Calculations on FePS3 in C2/m with vdW-DF2 yield a calculated VBM–CBM gap of 0.00 eV.